DFT results

ScGe2 in Cmcm was studied in RPBE (remark: not checked against measurements), where its electron-phonon coupling strength λ equals 0.483, its transport electron-phonon coupling constant λ_tr along a equals 0.527, its λ_tr (∥ b) equals 0.493, its transport electron-phonon coupling constant λ_tr along c equals 0.503 and its ω_log equals 15.6 meV.
Within RPBE, orthorhombic RuScSi (remark: not checked against measurements) is found to have an electron-phonon coupling strength λ of 0.632, a transport electron-phonon coupling constant λ_tr along a of 0.639, a λ_tr (∥ b) of 0.657, a transport electron-phonon coupling constant λ_tr along c of 0.659 and an ω_log of 17.9 meV.
Within RPBE, YIr2Si2 in I4/mmm (remark: not checked against measurements) is found to have an electron-phonon coupling strength λ of 0.335, a transport electron-phonon coupling constant λ_tr along a of 0.365, a transport electron-phonon coupling constant λ_tr along c of 0.328 and an ω_log of 19.2 meV.
Within r2SCAN with spin–orbit coupling, CaAg2Ge2 in I4/mmm (remark: not checked against measurements) is found to have an electron-phonon coupling strength λ of 0.301, a transport electron-phonon coupling constant λ_tr along a of 0.302, a transport electron-phonon coupling constant λ_tr along c of 0.285 and an ω_log of 12.8 meV.